DFT results

| compound | symmetry | system | theory | remark | isotropic ²⁹Si hyperfine coupling a [MHz] | axial ²⁹Si hyperfine coupling b (A∥ = a + 2b) [MHz] |
|---|---|---|---|---|---|---|
| diamond cubic Si | Fd-3m | Pt on Si's site next to interstitial F, charge 0, spin 1/2, about Cs symmetry, nucleus: Si with 3 Si at 2.34 to 2.36 Å and 1 Pt at 2.35 Å, 2.35 Å from the atom with the most spin, mean of 2 alike | PBEsol on HSE06 geometries | not a gapped ground state in this method; sensitive to the k-mesh; rough, as it's sensitive to the k-mesh; the isotropic part lacks core polarization | -44.0 | -10.7 |
| 4H-SiC | - | chlorine dopant on a carbon site adjacent to interstitial hydrogen, 4H polytype, charge -1, spin 1/2, on the hexagonal site of C, about C1 symmetry, nucleus: Si with 3 C at 1.83 to 1.84 Å, 1 Cl at 2.47 Å and 2 Si at 2.64 Å, with the most spin | r2SCAN on HSE06 geometries | the isotropic part lacks core polarization | -117 | -42.0 |
| alpha-quartz SiO2 | P3221 | Ga on Si's site, charge +1, spin 1, about C1 symmetry, nucleus: Si with 4 O at 1.58 to 1.69 Å, 1.69 Å from the atom with the most spin, the lower in isotropic coupling's size of 2 such | HSE06 | HSE06, which gave the structure, may spread the hole too far; the isotropic part lacks core polarization | 14.8 | 0.36 |